DFT results

Compound & Symmetry & System & Functional & Remark & Result \\
\hline
BaIn2P2 & R-3m & - & PBEsol & - & elastic stiffness c44 32.45 GPa; Poisson's ratio ν$_H$ in the Hill approximation 0.245; longitudinal sound velocity v$_l$ (polycrystalline) 4.295 km/s; shear sound speed (polycrystalline) 2.495 km/s; Θ$_D$ (elastic) 273.9 K \\
IrCoSi2 & P21 & - & r²SCAN & - & cell length a 4.560 Å; b 4.599 Å; unit-cell edge length c 4.592 Å; mass density 10.60 g/cm³; average nearest-neighbor distance 2.351 Å; interaxial angle β in the conventional cell 90.03 deg \\
NbRh$_2$Cu & P4/mmm & - & r²SCAN & - & phonon-limited basal-plane resistivity at 300 K 11.44 μΩ cm; phonon-induced electrical resistivity in the c direction at 300 K 13.91 μΩ cm; electron-phonon coupling parameter 0.169; electronic MFP λ$_e$ (T = 300 K) 21.44 nm \\
CsZnScF$_6$ & P312 & - & r²SCAN & - & mass density 3.526 g/cm³; average nearest-neighbor distance 2.136 Å; cell length a 5.488 Å; unit-cell edge length c 6.450 Å; ⟨d⟩ from the Sc site to its 6 NNs 2.025 Å \\
CuAgHgSiSeTe$_3$ & P1 & keeping the NaAgHgSiSeTe$_3$ lattice & r²SCAN & - & calculated bandgap energy 0.4 eV \\
MnNiCu & I4mm & - & MACE-MPA-0 (machine-learned potential) & without LO-TO splitting & top zone-centre optical mode 223 cm^-1 \\
Ga$_3$AlP$_2$As$_2$ & Pmm2 & 0.5 GPa & DD-r2SCANH & - & calculated bandgap energy 2.0 eV \\
Li$_3$PTeSe$_3$ & Cm & biaxially strained by -0.75% in the (100) plane & PBEsol & - & total energy per atom referenced to zero strain 0.445 meV/atom; mean biaxial stress (tension positive) -0.383 GPa \\
PtGaSi & F-43m & - & PBEsol & doubtful: two programs disagree under PBEsol & electron-phonon coupling parameter 0.681 \\
LuSbI$_6$ & C2 & - & PBEsol+D3(BJ) & - & formation energy -1.5 eV atom⁻¹ \\
Pb$_2$ZnO$_2$Cl$_2$ & C2/m & - & rVV10 & - & maximum phonon frequency at Γ (simulation cell) 576.5 cm^-1 \\
CdZn3Se2Te2 & R3m & +0.75% uniaxial strain along [11-20] & PBEsol & - & average volume per atom 27 Å3/atom \\
Pt$_{10}$GaSn & P$\bar{1}$ & - & r2SCAN+SOC & doubtful: it includes the strain energy of another functional's geometry & mixing energy relative to Pt$_5$Sn and Pt$_5$Ga in the C2/m structure 3.730 meV/atom \\
Na2HfBrI5 & I4mm & - & TASK & doubtful & m$_e$* 1.41 mₑ \\
PbInFeF$_6$ & P3m1 & - & r²SCAN & - & wavenumber of the lowest-lying optical phonon at the Brillouin zone centre (negative if imaginary) -39.17 cm^-1 \\
kesterite Ag$_2$ZnSiSe$_4$ & - & - & r²SCAN & - & calculated lowest direct band-gap energy E$_{dir}$ 1.401 eV \\